Calculated properties

crystal  functional  remark  result
gas-phase reaction [Nb(OH)5]2 → 2 Nb(OH)5  PBE0-D3(BJ)  not checked against measurements  dissociation enthalpy at 298 K 127.5 kJ/mol; reaction entropy at 298 K and 1 bar 241 J/(mol K)
gas-phase reaction [InMe2Br]2 → 2 InMe2Br  PBE0-D3(BJ)  -  dissociation enthalpy at 298 K 122.9 kJ/mol; reaction entropy at 298 K and 1 bar 182 J/(mol K)
gas-phase reaction Sc2Cl6 → 2 ScCl3  r2SCAN+rVV10//PBE0-D3(BJ)  not checked against measurements  dissociation enthalpy at 298 K 201.0 kJ/mol
gas-phase reaction [InMe2(NMe2)]2 → 2 InMe2(NMe2)  r2SCAN-D4//PBE0-D3(BJ)  not checked against measurements  dissociation enthalpy at 298 K 196.2 kJ/mol
the gas-phase reaction [BCl2(NEt2)]2 → 2 BCl2(NEt2)  r2SCAN-D4//PBE0-D3(BJ)  not checked against measurements  dissociation enthalpy at 298 K 23.4 kJ/mol
gas-phase reaction [HfF4]2 → 2 HfF4  ωB97M(2)//PBE0-D3(BJ)  not checked against measurements  dissociation enthalpy at 298 K 103.6 kJ/mol
gas-phase reaction [BCl2(SMe)]2 → 2 BCl2(SMe)  r2SCAN-D4//PBE0-D3(BJ)  not checked against measurements  dissociation enthalpy at 298 K 31.5 kJ/mol
gas-phase reaction [SiH2]2 → 2 SiH2  ωB97M-V//PBE0-D3(BJ)  not checked against measurements  dissociation enthalpy at 298 K 234.8 kJ/mol; Gibbs energy of reaction at 298 K and 1 bar 192 kJ/mol; Gibbs energy of reaction at 500 K and 1 bar 163 kJ/mol; Gibbs energy of reaction at 700 K and 1 bar 135 kJ/mol
gas-phase reaction [InH2(SH)]2 → 2 InH2(SH)  CCSD(T)//PBE0-D3(BJ)  not checked against measurements  dissociation enthalpy at 298 K 138.1 kJ/mol
gas-phase reaction Ta2F10 → 2 TaF5  PBE0-D3(BJ)  not checked against measurements  dissociation enthalpy at 298 K 86.3 kJ/mol; reaction entropy at 298 K and 1 bar 176 J/(mol K)
gas-phase reaction [AlCl2(NH2)]2 → 2 AlCl2(NH2)  ωB97M-V//PBE0-D3(BJ)  not checked against measurements  dissociation enthalpy at 298 K 275.5 kJ/mol; Gibbs energy of reaction at 298 K and 1 bar 214 kJ/mol; Gibbs energy of reaction at 500 K and 1 bar 169 kJ/mol; Gibbs energy of reaction at 700 K and 1 bar 124 kJ/mol
gas-phase reaction [Ti(NEtMe)4]2 → 2 Ti(NEtMe)4  ωB97M(2)//PBE0-D3(BJ)  not checked against measurements; the dimer is a loose pair  dissociation enthalpy at 298 K 31.7 kJ/mol
gas-phase reaction [Sn(NH2)2]2 → 2 Sn(NH2)2  r2SCAN-D4//PBE0-D3(BJ)  not checked against measurements  dissociation enthalpy at 298 K 140.8 kJ/mol
gas-phase reaction [Ga(nPr)3]2 → 2 Ga(nPr)3  ωB97M(2)//PBE0-D3(BJ)  -  dissociation enthalpy at 298 K 19.7 kJ/mol
gas-phase reaction [LaH3]2 → 2 LaH3  ωB97M-V//PBE0-D3(BJ)  not checked against measurements  dissociation enthalpy at 298 K 292.5 kJ/mol; Gibbs energy of reaction at 298 K and 1 bar 237 kJ/mol; Gibbs energy of reaction at 500 K and 1 bar 200 kJ/mol; Gibbs energy of reaction at 700 K and 1 bar 163 kJ/mol
gas-phase reaction [BCl2Br]2 → 2 BCl2Br  ωB97M(2)//PBE0-D3(BJ)  not checked against measurements; the dimer is a loose pair  dissociation enthalpy at 298 K 8.5 kJ/mol
gas-phase reaction [AlMe2(OtBu)]2 → 2 AlMe2(OtBu)  r2SCAN-D4//PBE0-D3(BJ)  not checked against measurements  dissociation enthalpy at 298 K 262.3 kJ/mol
gas-phase reaction [NbBr5]2 → 2 NbBr5  ωB97M(2)//PBE0-D3(BJ)  not checked against measurements  dissociation enthalpy at 298 K 70.4 kJ/mol
gas-phase reaction [AlCl2(OAc)]2 → 2 AlCl2(OAc)  ωB97M(2)//PBE0-D3(BJ)  not checked against measurements  dissociation enthalpy at 298 K 141.9 kJ/mol
the gas-phase reaction [ZnMe2]2 → 2 ZnMe2  PBE0-D3(BJ)  not checked against measurements; the dimer is a loose pair  dissociation enthalpy at 298 K 9.6 kJ/mol; reaction entropy at 298 K and 1 bar 118 J/(mol K)
gas-phase reaction [InH2Br]2 → 2 InH2Br  ωB97M-V//PBE0-D3(BJ)  not checked against measurements  dissociation enthalpy at 298 K 120.1 kJ/mol; Gibbs energy of reaction at 298 K and 1 bar 73 kJ/mol; Gibbs energy of reaction at 500 K and 1 bar 40 kJ/mol; Gibbs energy of reaction at 700 K and 1 bar 8 kJ/mol
gas-phase reaction [AgMe]2 → 2 AgMe  PBE0-D3(BJ)  not checked against measurements  dissociation enthalpy at 298 K 74.1 kJ/mol; reaction entropy at 298 K and 1 bar 114 J/(mol K)
the gas-phase reaction [Y(OSiMe3)3]2 → 2 Y(OSiMe3)3  PBE0-D3(BJ)  not checked against measurements  dissociation enthalpy at 298 K 316.9 kJ/mol; reaction entropy at 298 K and 1 bar 330 J/(mol K)
gas-phase reaction [Ga(OH)]2 → 2 Ga(OH)  r2SCAN-D4//PBE0-D3(BJ)  not checked against measurements  dissociation enthalpy at 298 K 120.2 kJ/mol